Relaxed structures from a DFT study of these cases:
- N on O's site with added H near the interface of amorphous Al2O3 on amorphous InGa3Zn2O8
- N on O's site near the interface of amorphous Al2O3 on amorphous InGa3Zn2O8

They can include metastable forms and reference structures, such as a clean host or a free molecule. Learned potentials proposed many of the starting structures, and made any amorphous part.

A periodic cell (Al52Ga30HIn10NO157Zn20, charge +6), relaxed in HSE06:
271
Lattice="11 0 0 0 11 0 0 0 25.3497" pbc="T T T"
Ga 8.253 3.872 0.176
O 7.754 9.368 0.214
In 2.492 3.801 0.325
O 0.267 9.863 0.27
O 5.424 7.048 0.374
Zn 7.366 0.314 0.647
Zn 3.637 0.665 0.744
Ga 5.567 5.196 0.896
Ga 9.508 9.119 0.872
Ga 3.388 7.208 1.013
O 8.798 5.448 1.054
O 5.866 3.222 1.151
In 10.854 6.173 1.207
O 1.47 7.661 1.214
O 3.651 5.297 1.278
O 9.01 2.802 1.48
Zn 10.946 2.863 1.603
O 0.385 0.997 1.683
O 3.013 2.326 1.735
Zn 1.459 9.605 1.857
O 3.219 10.291 2.03
O 8.912 10.548 2.075
O 6.231 0.461 2.274
O 9.736 7.802 2.265
O 0.54 4.514 2.359
Zn 8.153 6.476 2.608
Ga 6.058 2.23 2.66
O 3.925 7.73 2.744
O 5.917 5.496 2.764
Ga 10.25 0.393 2.993
O 7.067 8.021 3.006
Zn 8.773 3.786 3.058
Zn 4.189 4.655 3.229
In 7.218 10.009 3.427
Ga 2.79 2.031 3.503
Ga 5.54 7.196 3.492
O 0.293 9.827 3.496
Ga 3.849 10.034 3.683
O 4.615 2.737 3.871
O 7.327 2.712 3.896
O 0.798 6.808 3.944
Ga 10.529 8.106 3.891
Ga 1.042 4.905 4.068
O 8.85 5.357 4.087
O 10.013 1.801 4.161
Zn 2.675 7.18 4.217
O 2.865 0.498 4.518
O 2.917 5.256 4.516
O 1.671 2.994 4.552
O 5.42 9.777 4.573
O 8.524 10.717 4.893
Ga 8.303 1.584 5.038
O 2.953 8.91 5.022
Zn 1.388 10.124 5.009
O 5.169 7.138 5.308
Ga 5.475 2.708 5.547
O 10.032 8.229 5.633
Zn 10.9 2.712 5.715
O 0.38 4.729 5.824
O 6.566 1.264 5.861
In 8.126 4.837 5.921
Ga 4.574 8.765 6.032
O 6.157 4.282 6.084
O 8.883 2.844 6.364
In 2.386 4.065 6.419
Zn 10.724 6.486 6.508
Zn 2.635 0.87 6.573
Zn 5.074 5.785 6.691
In 9.054 9.694 6.667
O 4.028 2.414 6.799
O 1.075 10.579 6.787
O 4.361 10.569 7.029
Ga 6.183 10.97 7.061
O 1.256 2.387 7.23
O 9.056 5.949 7.328
O 7.051 9.364 7.252
O 1.216 7.321 7.387
O 3.463 5.249 7.622
O 4.379 8.145 7.832
Ga 0.949 9.049 7.771
O 9.165 0.398 7.886
In 8.229 2.239 8.312
O 6.135 6.096 8.302
Zn 2.839 6.911 8.303
O 6.282 1.216 8.517
Ga 4.594 1.998 8.533
O 10.195 9.115 8.579
In 6.447 8.024 8.837
Ga 4.014 9.838 8.768
Ga 0.635 2.598 8.933
Zn 9.166 5.145 9.034
O 2.258 9.294 9.037
O 9.961 3.256 9.261
O 7.544 3.94 9.346
O 3.575 0.741 9.43
Ga 5.949 4.792 9.54
Ga 9.838 10.912 9.587
O 4.674 3.403 9.733
O 1.727 3.843 9.77
O 5.57 9.678 9.799
O 0.369 1.001 9.904
Ga 9.765 8.023 10.082
Zn 1.819 10.841 10.085
O 10.374 6.299 10.2
O 7.992 7.567 10.193
Zn 6.639 0.24 10.335
O 8.446 1.012 10.335
Ga 3.151 3.306 10.759
O 2.509 6.846 10.83
O 10.2 9.618 11.049
O 5.672 5.882 11.069
In 0.924 5.367 11.174
In 9.335 2.695 11.271
O 2.737 9.973 11.537
Zn 3.994 0.322 11.63
Zn 7.616 6.206 11.586
Ga 4.038 6.162 11.828
O 5.729 0.881 11.942
O 2.789 1.926 11.967
O 0.145 3.531 12.024
O 8.212 4.317 12.088
O 3.148 4.567 12.142
Ga 2.355 8.321 12.059
O 10.21 1.157 12.666
Ga 1.016 1.643 12.655
Ga 10.781 10.007 12.792
O 5.65 3.506 13.037
O 3.745 7.523 13.041
O 0.778 8.374 13.078
O 7.943 7.469 13.175
O 0.456 5.781 13.29
N 5.634 4.63 13.435
H 8.833 7.33 13.519
O 1.248 10.969 13.543
Ga 6.36 0.979 13.599
Zn 3.194 3.299 13.626
Al 8.074 3.71 13.707
O 7.935 1.943 13.8
Al 0.19 4.138 13.793
O 1.344 2.782 14.058
O 6.665 4.903 14.236
O 9.56 10.089 14.169
O 9.601 3.899 14.446
Al 0.543 7.165 14.386
Ga 7.091 8.574 14.383
O 6.636 10.321 14.373
Ga 9.487 1.01 14.532
Al 3.658 7.508 14.847
O 5.689 7.583 15.139
O 4.048 5.737 15.163
O 3.197 9.286 15.165
Al 1.842 10.514 15.156
O 5.539 1.452 15.255
O 1.986 6.844 15.28
O 10.192 7.581 15.481
O 3.239 3.402 15.589
O 10.586 1.914 15.84
O 0.78 4.316 15.823
Al 5.638 5.741 15.785
Al 9.721 9.431 15.836
Al 1.445 2.466 15.898
Al 2.473 5.181 15.892
O 2.347 0.959 15.988
Al 6.524 0.122 16.1
O 8.468 0.113 16.136
O 8.018 8.428 16.094
O 0.468 9.861 16.108
Al 4.687 2.64 16.333
Al 9.938 3.656 16.257
O 8.919 5.192 16.498
O 8.268 2.899 16.649
O 5.785 4.072 16.56
Al 8.961 6.919 16.625
Al 3.904 9.423 16.79
O 5.587 9.821 16.763
Al 6.166 8.137 16.978
O 6.736 6.339 17.08
Al 7.437 4.348 17.212
O 4.196 7.705 17.167
Al 8.377 1.356 17.407
O 2.639 5.34 17.638
O 6.686 1.053 17.698
O 2.779 10.212 17.737
O 1.571 2.604 17.817
Al 1.034 9.65 17.846
O 4.246 1.875 17.882
O 10.309 3.496 18.121
Al 2.625 0.983 18.171
O 1.462 7.932 18.171
Al 2.955 6.999 18.263
O 10.277 9.148 18.334
Al 1.344 4.359 18.427
O 9.063 6.86 18.471
O 0.827 0.292 18.57
O 0.192 5.7 18.62
O 6.787 8.332 18.605
O 9.399 0.96 18.704
Al 10.958 1.885 18.658
O 7.725 4.773 18.902
Al 7.261 6.633 18.917
Al 5.594 1.594 19.008
Al 9.578 4.96 18.953
Al 10.879 7.451 18.962
Al 9.543 10.337 19.467
O 4.612 9.16 19.76
Al 6.327 9.619 19.82
O 3.518 6.703 19.893
O 2.919 0.698 19.982
O 6.169 2.875 20.117
O 1.958 4.204 20.123
O 6.019 6.267 20.104
O 8.046 9.976 20.213
O 5.948 0.416 20.251
O 0.452 1.952 20.339
Al 1.114 0.193 20.494
O 1.841 9.495 20.489
Al 6.082 4.578 20.658
O 9.76 4.775 20.677
O 0.056 7.386 20.714
Al 3.513 10.122 20.761
Al 2.963 5.428 20.924
Al 4.915 7.618 20.867
O 10.46 10.49 20.897
Al 1.377 2.995 21.306
O 4.384 4.47 21.42
O 6.365 8.654 21.421
Al 6.717 1.62 21.489
Al 0.044 5.768 21.597
Al 1.609 8.084 21.577
O 8.347 2.35 21.943
O 3.497 8.388 21.919
Al 7.751 9.599 21.928
O 7.213 4.841 22.037
O 1.802 6.25 21.956
Al 8.879 4.186 22.117
O 1.159 0.308 22.317
O 2.686 2.441 22.374
O 0.443 4.013 22.368
O 4.003 10.925 22.424
Al 10.706 10.211 22.64
O 7.051 0.096 22.674
Al 4.193 3.253 22.664
O 5.668 2.325 22.789
O 5.088 6.633 22.794
O 9.172 9.06 22.794
O 9.786 5.923 22.874
Al 2.597 0.779 23.072
O 0.801 8.765 23.077
Al 6.549 5.842 23.338
Al 4.179 7.983 23.48
Al 5.432 10.837 23.473
Al 8.787 1.725 23.553
Al 9.277 7.445 23.561
O 10.083 0.555 23.915
O 9.326 3.559 23.911
O 7.562 7.155 23.955
Al 0.079 3.99 24.053
O 5.397 9.164 24.083
O 4.139 3.486 24.41
O 2.228 0.508 24.745
Al 5.769 2.566 24.717
O 6.614 4.617 24.69
O 2.899 7.907 24.665
O 7.548 1.938 24.816
Al 1.063 8.329 24.799
O 5.206 0.828 24.935
O 0.671 2.611 25.017
O 0.942 5.162 25.02
O 10.268 7.676 25.013
Al 6.572 8.21 25.006
Al 0.502 0.728 25.211

A periodic cell (Al52Ga30HIn10NO157Zn20, charge +5, net moment 1 μB), relaxed in HSE06:
271
Lattice="11 0 0 0 11 0 0 0 25.3497" pbc="T T T"
Ga 8.262 3.899 0.18
O 7.772 9.365 0.213
In 2.505 3.794 0.302
O 5.436 7.046 0.35
O 0.279 9.868 0.28
Zn 7.372 0.31 0.636
Zn 3.643 0.661 0.745
Ga 5.578 5.202 0.882
Ga 9.52 9.121 0.88
O 8.806 5.483 1.027
Ga 3.388 7.203 1.006
O 5.878 3.228 1.136
In 10.858 6.185 1.201
O 1.475 7.663 1.212
O 3.66 5.293 1.255
O 9.007 2.823 1.483
Zn 10.949 2.885 1.591
O 0.375 1.015 1.686
O 3.003 2.326 1.722
Zn 1.458 9.606 1.878
O 3.24 10.243 1.981
O 8.923 10.556 2.079
O 6.242 0.463 2.258
O 9.755 7.816 2.274
O 0.53 4.536 2.354
Ga 6.052 2.23 2.639
Zn 8.174 6.453 2.622
O 5.926 5.507 2.748
O 3.93 7.699 2.725
Ga 10.249 0.413 3.007
O 7.097 8.016 2.986
Zn 8.791 3.719 3.114
Zn 4.19 4.68 3.211
In 7.237 10.01 3.415
Ga 2.779 2.052 3.501
Ga 5.555 7.221 3.471
O 0.302 9.861 3.523
Ga 3.854 10.077 3.658
O 4.609 2.759 3.829
O 7.289 2.688 3.92
Ga 10.534 8.143 3.909
O 0.796 6.838 3.951
Ga 1.032 4.935 4.06
O 8.844 5.32 4.096
O 9.97 1.845 4.151
Zn 2.677 7.203 4.201
O 2.877 0.51 4.465
O 1.637 3.015 4.528
O 2.913 5.271 4.498
O 5.433 9.755 4.497
O 8.528 10.727 4.903
O 2.958 8.93 4.995
Zn 1.45 10.212 5.022
Ga 8.28 1.581 5.081
O 5.176 7.165 5.288
Ga 5.478 2.712 5.497
O 9.958 8.213 5.627
Zn 10.865 2.759 5.712
O 0.375 4.762 5.815
O 6.56 1.278 5.915
In 8.11 4.848 5.943
Ga 4.583 8.795 6.003
O 6.143 4.291 6.063
O 8.867 2.85 6.396
In 2.384 4.051 6.379
Zn 10.696 6.502 6.512
Zn 5.055 5.801 6.637
O 3.997 2.473 6.699
In 9.031 9.698 6.688
O 0.971 10.585 6.784
Zn 2.498 0.88 6.928
O 4.396 10.52 6.947
Ga 6.18 10.986 7.125
O 1.171 2.449 7.252
O 7.029 9.365 7.265
O 9.052 5.935 7.353
O 1.148 7.366 7.423
O 3.456 5.251 7.586
O 4.307 8.151 7.826
Ga 0.884 9.09 7.838
O 9.045 0.403 7.936
O 6.129 6.154 8.23
Zn 2.797 6.908 8.216
Ga 4.551 2.097 8.434
In 8.173 2.267 8.363
O 6.204 1.26 8.561
O 10.124 9.139 8.611
Ga 3.925 9.862 8.694
O 3.298 0.841 8.916
In 6.368 8.069 8.855
Ga 0.544 2.644 8.961
Zn 9.091 5.158 9.074
O 2.181 9.39 9.075
O 9.872 3.281 9.345
O 7.439 3.982 9.313
Ga 5.854 4.852 9.454
Ga 9.776 10.937 9.628
O 4.572 3.449 9.675
O 1.631 3.924 9.763
O 5.468 9.768 9.75
O 0.299 1.014 9.865
Ga 9.688 8.066 10.129
Zn 1.895 0.029 10.152
O 10.267 6.333 10.247
O 7.906 7.653 10.227
Zn 6.534 0.286 10.391
O 8.369 1.029 10.413
Ga 3.049 3.307 10.723
O 2.407 6.863 10.818
O 5.604 5.959 10.968
O 10.158 9.647 11.091
In 0.826 5.396 11.19
In 9.316 2.68 11.389
O 2.786 9.934 11.496
O 2.643 1.741 11.614
Zn 7.576 6.213 11.556
Ga 3.974 6.21 11.712
Zn 3.918 0.218 12.089
O 5.655 0.811 12.086
O 0.162 3.537 12.079
O 5.774 3.529 12.065
O 8.258 4.369 12.104
O 3.193 4.564 12.092
Ga 2.299 8.321 12.059
O 10.279 1.167 12.711
Ga 1.085 1.718 12.685
Ga 10.804 10.061 12.811
O 3.725 7.516 12.995
N 5.431 3.256 13.107
O 0.779 8.41 13.133
O 0.569 5.795 13.322
O 7.755 7.27 13.259
O 1.342 0.001 13.522
Ga 6.452 1.022 13.687
O 7.988 2.057 13.782
Al 8.117 3.911 13.801
Al 0.297 4.155 13.846
H 7.548 6.462 13.802
Zn 3.404 3.839 13.858
O 1.594 2.881 14.019
O 9.603 10.124 14.197
Al 0.571 7.176 14.436
Ga 7.099 8.565 14.375
O 6.699 10.323 14.386
O 9.701 3.945 14.485
O 6.982 5.029 14.467
Ga 9.515 1.052 14.564
Al 3.719 7.487 14.8
O 4.09 5.627 14.995
O 5.653 7.575 15.135
O 3.237 9.282 15.129
Al 1.885 10.519 15.146
O 5.6 1.422 15.335
O 2.059 6.849 15.309
Al 5.768 5.603 15.583
O 10.258 7.573 15.581
O 10.694 1.942 15.798
O 3.274 3.421 15.769
O 0.859 4.322 15.842
Al 9.767 9.398 15.835
Al 1.572 2.481 15.894
O 2.427 0.951 15.964
Al 2.518 5.21 15.975
Al 6.574 0.08 16.143
O 8.5 0.163 16.137
O 8.045 8.438 16.068
O 0.514 9.87 16.096
Al 10.021 3.654 16.279
Al 4.739 2.615 16.407
O 5.787 4.045 16.628
Al 8.945 6.918 16.643
O 8.334 2.913 16.67
O 9.088 5.179 16.694
Al 3.921 9.409 16.764
O 5.606 9.783 16.758
O 6.821 6.312 17.011
Al 6.125 8.062 16.956
Al 7.463 4.378 17.171
O 4.194 7.686 17.167
Al 8.397 1.375 17.432
O 6.731 1.006 17.749
O 2.656 5.357 17.702
O 2.81 10.201 17.729
O 1.631 2.572 17.835
Al 1.061 9.648 17.832
O 4.289 1.823 17.933
O 10.415 3.489 18.148
Al 2.668 0.963 18.204
O 1.478 7.945 18.191
Al 2.971 7.019 18.299
O 10.294 9.16 18.31
Al 1.327 4.345 18.437
O 9.057 6.895 18.514
O 0.865 0.27 18.583
O 0.209 5.721 18.622
O 6.763 8.301 18.578
O 9.445 0.966 18.704
Al 0.017 1.868 18.663
O 7.706 4.764 18.902
Al 9.579 4.984 18.88
Al 7.268 6.622 18.909
Al 5.636 1.558 19.042
Al 10.883 7.46 18.961
Al 9.567 10.337 19.456
O 4.623 9.141 19.776
Al 6.341 9.588 19.806
O 3.531 6.709 19.924
O 2.942 0.674 20.01
O 6.213 2.84 20.136
O 1.956 4.196 20.134
O 6.029 6.261 20.102
O 8.065 9.954 20.187
O 5.967 0.382 20.284
O 0.481 1.925 20.35
Al 1.137 0.172 20.506
O 1.862 9.481 20.512
Al 6.136 4.562 20.616
O 9.763 4.786 20.632
O 0.074 7.396 20.715
Al 3.534 10.1 20.786
Al 2.982 5.409 20.922
Al 4.935 7.599 20.885
O 10.475 10.478 20.896
Al 1.381 2.986 21.313
O 4.415 4.451 21.394
O 6.395 8.634 21.415
Al 6.748 1.602 21.503
Al 0.048 5.764 21.557
Al 1.627 8.067 21.587
O 8.379 2.337 21.948
O 3.515 8.383 21.939
Al 7.771 9.592 21.911
O 7.241 4.829 22.02
O 1.81 6.227 21.953
Al 8.914 4.179 22.089
O 1.171 0.299 22.328
O 2.696 2.444 22.379
O 0.409 3.99 22.353
O 4.014 10.92 22.442
Al 4.219 3.243 22.645
Al 10.719 10.204 22.641
O 7.072 0.08 22.677
O 5.688 2.308 22.791
O 5.107 6.625 22.784
O 9.188 9.058 22.788
O 9.808 5.92 22.857
Al 2.607 0.78 23.076
O 0.813 8.758 23.083
Al 6.574 5.832 23.316
Al 9.299 7.44 23.55
Al 4.203 7.971 23.493
Al 5.45 10.834 23.477
Al 8.814 1.738 23.566
O 10.098 0.554 23.922
O 9.329 3.569 23.918
O 7.582 7.15 23.938
Al 0.08 4.006 24.047
O 5.42 9.158 24.08
O 4.158 3.485 24.392
O 2.232 0.521 24.749
Al 5.785 2.563 24.71
O 6.628 4.619 24.677
O 2.909 7.901 24.663
O 7.562 1.931 24.814
Al 1.075 8.334 24.804
O 5.217 0.825 24.937
O 0.67 2.621 25.011
O 0.955 5.168 25.011
O 10.278 7.682 25.008
Al 6.598 8.202 24.997
Al 0.507 0.734 25.217

A periodic cell (Al52Ga30HIn10NO157Zn20, charge +4, net moment 2 μB), relaxed in HSE06:
271
Lattice="11 0 0 0 11 0 0 0 25.3497" pbc="T T T"
Ga 8.259 3.93 0.196
O 7.785 9.394 0.212
O 0.272 9.895 0.264
In 2.513 3.851 0.353
O 5.476 7.099 0.408
Zn 7.316 0.314 0.584
Zn 3.639 0.688 0.716
Ga 5.505 5.217 0.945
Ga 9.53 9.131 0.889
O 8.844 5.496 1.049
Ga 3.399 7.255 0.981
O 3.642 5.398 1.13
O 5.874 3.246 1.167
In 10.894 6.196 1.208
O 1.478 7.696 1.191
O 9.017 2.849 1.495
Zn 10.954 2.897 1.585
O 0.385 1.026 1.689
O 3.012 2.32 1.698
Zn 1.462 9.642 1.852
O 3.262 10.218 1.894
O 8.957 10.559 2.098
O 6.245 0.45 2.24
O 0.616 4.524 2.338
O 9.794 7.817 2.283
Ga 6.061 2.211 2.641
Zn 8.193 6.454 2.637
O 3.932 7.77 2.721
O 5.962 5.581 2.776
Ga 10.282 0.413 3.022
O 7.158 8.048 2.963
Zn 8.787 3.723 3.132
Ga 5.577 7.342 3.431
In 7.276 10.036 3.399
Ga 2.823 2.071 3.477
O 0.343 9.861 3.53
Ga 3.865 10.012 3.574
O 7.324 2.631 3.909
O 4.649 2.676 3.878
Zn 4.722 4.718 3.945
O 0.858 6.791 3.909
Ga 10.614 8.124 3.901
Ga 1.153 4.889 4.047
O 8.783 5.308 4.137
O 10.001 1.828 4.196
Zn 2.725 7.173 4.196
O 2.926 0.479 4.362
O 5.444 9.678 4.424
O 1.7 3.011 4.551
O 3.007 5.265 4.619
O 8.539 10.718 4.921
O 2.97 8.913 4.988
Zn 1.521 10.259 5.008
Ga 8.295 1.569 5.104
O 5.202 7.139 5.263
Ga 5.411 2.563 5.584
O 10.023 8.182 5.618
Zn 10.853 2.797 5.712
O 5.928 4.335 5.755
O 0.402 4.747 5.788
O 6.582 1.23 5.976
In 7.967 4.847 5.959
Ga 4.589 8.771 5.981
O 8.799 2.873 6.413
In 2.367 4.062 6.465
Zn 10.676 6.445 6.508
Zn 4.938 5.86 6.705
In 9.068 9.656 6.67
O 3.969 2.419 6.785
O 0.975 10.544 6.776
O 4.461 10.446 6.949
Zn 2.402 0.876 7.067
O 7.082 9.281 7.249
Ga 6.238 10.906 7.191
O 1.131 2.45 7.281
O 9.022 5.878 7.335
O 1.153 7.281 7.429
O 3.418 5.247 7.706
O 4.326 8.043 7.807
Ga 0.896 9.015 7.789
O 9.043 0.362 7.92
O 6.191 6.019 8.169
In 8.19 2.219 8.395
Ga 4.56 2.006 8.508
Zn 2.728 6.882 8.453
O 6.219 1.196 8.598
O 10.147 9.102 8.592
Ga 3.958 9.762 8.677
In 6.393 7.956 8.813
O 3.303 0.74 8.924
Ga 0.536 2.623 9.014
O 2.204 9.3 9.032
Zn 9.086 5.132 9.081
O 7.438 3.928 9.315
O 9.866 3.251 9.377
Ga 5.852 4.787 9.483
Ga 9.784 10.894 9.615
O 4.568 3.398 9.689
O 5.524 9.676 9.686
O 0.32 0.95 9.829
O 1.649 3.882 9.782
Ga 9.713 8.017 10.109
Zn 1.887 10.938 10.142
O 10.333 6.3 10.192
O 7.939 7.56 10.177
Zn 6.569 0.183 10.42
O 8.389 0.992 10.396
Ga 3.073 3.29 10.771
O 2.433 6.848 10.754
O 5.579 5.993 10.9
O 10.152 9.606 11.073
In 0.842 5.349 11.207
In 9.262 2.662 11.429
O 2.808 9.891 11.464
O 2.615 1.709 11.602
Zn 7.539 6.204 11.581
Ga 3.976 6.17 11.723
Ga 2.295 8.294 12.042
Zn 3.895 0.228 12.081
O 5.682 0.611 12.061
O 0.143 3.495 12.084
O 8.295 4.417 12.09
O 3.107 4.58 12.105
O 5.713 3.523 12.223
O 10.251 1.134 12.702
Ga 1.055 1.703 12.678
Ga 10.779 10.043 12.804
O 3.705 7.49 12.982
O 0.766 8.387 13.103
N 5.256 3.024 13.237
O 7.72 7.356 13.225
O 0.537 5.778 13.308
O 1.333 10.976 13.493
Ga 6.313 1.175 13.672
O 7.954 2.091 13.754
Zn 3.462 3.663 13.828
Al 8.077 3.953 13.779
H 7.575 6.556 13.808
Al 0.285 4.138 13.855
O 1.585 2.855 14.013
O 9.58 10.113 14.188
Ga 7.068 8.656 14.347
Al 0.55 7.16 14.421
O 6.682 10.415 14.383
O 9.675 3.942 14.474
O 7.091 5.153 14.528
Ga 9.453 1.056 14.552
Al 3.713 7.486 14.797
O 4.104 5.657 15.01
O 5.648 7.624 15.123
O 3.222 9.285 15.117
Al 1.87 10.52 15.128
O 2.043 6.844 15.284
O 5.571 1.442 15.402
Al 5.782 5.641 15.558
O 10.232 7.567 15.562
O 10.67 1.942 15.785
O 3.248 3.435 15.782
O 0.842 4.321 15.815
Al 9.754 9.394 15.822
O 2.406 0.951 15.948
Al 1.554 2.482 15.885
Al 2.533 5.2 15.935
Al 6.563 0.11 16.126
O 8.496 0.187 16.131
O 8.032 8.471 16.053
O 0.502 9.867 16.081
Al 10.004 3.655 16.262
Al 4.728 2.663 16.42
O 5.784 4.088 16.619
Al 8.898 6.921 16.618
O 8.319 2.928 16.675
O 9.104 5.186 16.722
Al 3.917 9.426 16.749
O 5.598 9.81 16.756
Al 6.135 8.1 16.937
O 6.843 6.353 17.005
Al 7.459 4.404 17.156
O 4.188 7.706 17.158
Al 8.39 1.389 17.431
O 2.635 5.369 17.673
O 2.807 10.217 17.72
O 6.736 1.004 17.77
O 1.622 2.577 17.825
Al 1.054 9.663 17.817
O 4.283 1.862 17.948
O 10.418 3.503 18.14
Al 2.667 0.979 18.198
O 1.468 7.961 18.177
Al 2.957 7.026 18.269
O 10.288 9.181 18.302
Al 1.313 4.359 18.415
O 9.049 6.922 18.501
O 0.86 0.281 18.577
O 0.203 5.739 18.622
O 6.754 8.328 18.574
O 9.443 0.983 18.701
Al 0.015 1.881 18.652
O 7.69 4.789 18.893
Al 9.568 5.004 18.852
Al 7.263 6.648 18.901
Al 10.867 7.478 18.942
Al 5.638 1.583 19.043
Al 9.561 10.354 19.448
O 4.618 9.171 19.763
Al 6.336 9.62 19.794
O 3.528 6.723 19.897
O 2.934 0.691 20.006
O 6.212 2.868 20.141
O 1.952 4.211 20.115
O 6.028 6.288 20.104
O 8.059 9.978 20.183
O 5.958 0.41 20.293
O 0.476 1.94 20.341
Al 1.13 0.188 20.496
O 1.859 9.499 20.506
Al 6.133 4.59 20.625
O 9.746 4.81 20.614
O 0.061 7.424 20.699
Al 3.528 10.122 20.779
Al 2.975 5.428 20.902
Al 4.926 7.628 20.855
O 10.468 10.494 20.889
Al 1.372 3.01 21.299
O 4.407 4.477 21.398
O 6.383 8.661 21.406
Al 6.746 1.634 21.506
Al 0.033 5.789 21.532
Al 1.614 8.085 21.572
O 1.798 6.246 21.927
O 3.518 8.394 21.919
Al 7.761 9.615 21.906
O 8.377 2.371 21.951
O 7.23 4.854 22.038
Al 8.912 4.219 22.089
O 1.163 0.317 22.317
O 0.393 4.008 22.342
O 2.688 2.467 22.362
O 4.007 10.938 22.44
Al 10.71 10.227 22.634
O 7.073 0.107 22.673
Al 4.209 3.266 22.652
O 5.682 2.332 22.792
O 9.796 5.95 22.833
O 5.103 6.639 22.82
O 9.178 9.081 22.784
Al 2.598 0.806 23.062
O 0.801 8.775 23.068
Al 6.565 5.846 23.351
Al 9.298 7.463 23.548
Al 4.209 8.009 23.479
Al 5.451 10.861 23.466
Al 8.815 1.777 23.57
O 10.093 0.584 23.913
O 9.327 3.604 23.925
O 7.587 7.165 23.949
Al 0.086 4.015 24.044
O 5.439 9.184 24.069
O 4.143 3.47 24.4
O 2.914 7.979 24.646
O 2.224 0.537 24.73
Al 5.783 2.604 24.722
O 6.611 4.637 24.716
O 7.563 1.968 24.818
Al 1.075 8.364 24.792
O 5.246 0.841 24.939
O 0.667 2.636 25.013
O 0.944 5.189 24.997
O 10.278 7.703 25.005
Al 6.608 8.226 25.004
Al 0.505 0.758 25.21
